DFT results

## Al4WTa (#123)
PET-MAD-S 1.6 (machine-learned potential) results
lowest ω_opt(Γ) (< 0 if imaginary): 113.5 cm^-1

## TlSe-type InTlSe2
PET-OMAD-S (machine-learned potential) results
lowest ω_opt(Γ) (< 0 if imaginary): 17.67 cm^-1